Calculations on the (10-10) surface of Zr2CS MAX phase (space group P63/mmc) with DFT (r2SCAN) yield an E$_{surf}$ of 1.8 J m⁻².
With r²SCAN+rVV10, we obtain for Cu2 Te2 V1(11$\bar{2}$3) surface (space group R$\bar{3}$m) (remark: may be polar) an E$_{surf}$ of 0.9 J m⁻².
With r²SCAN+rVV10, we obtain for H4 Mg3 O1(0001) surface (space group P3m1) (another cut of the same face) an E$_{surf}$ of 0.1 J m⁻².
Calculations on Bi6 Ir1 O12(11$\bar{2}$0) surface (space group R$\bar{3}$) with DFT (r2SCAN) yield an E$_{surf}$ of 0.3 J m⁻².
Calculations on the (001) surface of InAl2BiSb2 (space group I-4m2) with r²SCAN+rVV10 yield an E$_{surf}$ of 0.8 J m⁻².
With DFT (r2SCAN), we obtain for the (001) surface of BaIr2P2 (space group I4/mmm) an E$_{surf}$ of 0.7 J m⁻².
With DFT (r2SCAN), we obtain for the (013) surface of CuCo2O4 (space group I41/amd) (remark: may be polar) an E$_{surf}$ of 1.6 J m⁻².
With DFT (r2SCAN), we obtain for Cu1 Ga1 Ge2 P4(112) surface (space group I$\bar{4}$2m) (remark: may be polar) an E$_{surf}$ of 1.0 J m⁻².
Calculations on Co1 Fe3 Si4(11$\bar{2}$2) surface (space group P3) with DFT-PBEsol yield an E$_{surf}$ of 2.7 J m⁻².
Calculations on the (100) surface of LaAlO3 (space group I4/mcm) with DFT (r2SCAN) yield an E$_{surf}$ of 1.5 J m⁻².
With DFT (r2SCAN), we obtain for Al4 Ni1 Zn1(001) surface (space group P4/nbm) (without spin polarization) an E$_{surf}$ of 1.2 J m⁻².
Calculations on the (150) surface of LiFe2Ru6Al3 (space group Immm) with DFT (r2SCAN) yield an E$_{surf}$ of 2.5 J m⁻².
With DFT (r2SCAN), we obtain for S2 Sc1 Te2 Y1(012) surface (space group P1) (remark: may be polar) an E$_{surf}$ of 0.3 J m⁻².
With DFT (r2SCAN), we obtain for Ag4 Li5 Sb3(2$\bar{1}$$\bar{1}$1) surface (space group P31m) an E$_{surf}$ of 0.5 J m⁻².
With DFT (r2SCAN), we obtain for Nb1 Ta3 Tc4(110) surface (space group Im$\bar{3}$m) an E$_{surf}$ of 3.1 J m⁻².
With DFT (r2SCAN), we obtain for Ge1 Sn3(111) surface (space group P$\bar{4}$m2) an E$_{surf}$ of 0.7 J m⁻².
With r²SCAN+rVV10, we obtain for the (100) surface of ottemannite Sn2S3 (space group Pnma) an E$_{surf}$ of 0.3 J m⁻².
With r²SCAN+rVV10, we obtain for the (11-20) surface of K6LiCoTa4O12F6 (space group P-3m1) (no spin) an E$_{surf}$ of 1.0 J m⁻².
Calculations on Ir1 La4 O7(20$\bar{3}$) surface (space group C2/m) with DFT (r2SCAN) yield an E$_{surf}$ of 0.9 J m⁻².
With DFT (r2SCAN), we obtain for Cu4 Mn1 Y1(100) surface (space group F$\bar{4}$3m) an E$_{surf}$ of 1.5 J m⁻².
With r²SCAN+rVV10, we obtain for a (211)-oriented surface of nitrosyl fluoride (NOF) (space group Pnma) an E$_{surf}$ of 0.1 J m⁻².
With DFT (r2SCAN), we obtain for the (103) surface of ZnAl2SnSb4 (space group I-42m) an E$_{surf}$ of 0.6 J m⁻².
Calculations on In4 P2 Te3(011) surface (space group Imm2) with r²SCAN+rVV10 yield an E$_{surf}$ of 0.6 J m⁻².
With DFT (r2SCAN), we obtain for Mg23 Sr6 Zn1(110) surface (space group Fm$\bar{3}$m) an E$_{surf}$ of 0.7 J m⁻².
Calculations on Bi1 Cr2 Gd1 O6(001) surface (space group Pmc2$_1$) with DFT (r2SCAN) yield an E$_{surf}$ of 1.4 J m⁻².
Calculations on Cs1 O8 Sm1 W2(20$\bar{1}$) surface (space group C2/c) with r²SCAN+rVV10 yield an E$_{surf}$ of 0.9 J m⁻².
With r²SCAN+rVV10, we obtain for the (01-18) surface of Sb2SeS2 (space group R3m) an E$_{surf}$ of 0.3 J m⁻².
Calculations on Al2 In1 Sb3(01$\bar{1}$4) surface (space group P3m1) with r²SCAN+rVV10 yield an E$_{surf}$ of 0.7 J m⁻².
With DFT (r2SCAN), we obtain for Be2 S1 Se2 Zn1(312) surface (space group Imm2) an E$_{surf}$ of 0.6 J m⁻².
Calculations on Mn1 Ni2 Pt1(111) surface (space group P4/mmm) with DFT (r2SCAN) yield an E$_{surf}$ of 2.0 J m⁻².
Calculations on orthorhombic Cu$_8$GeS$_6$(100) surface with DFT (r2SCAN) (remark: perhaps lowered by a distortion) yield an E$_{surf}$ of 0.3 J m⁻².
With DFT (r2SCAN), we obtain for N4 Sc1 Y1 Zr2(110) surface (space group P4/mmm) an E$_{surf}$ of 1.4 J m⁻².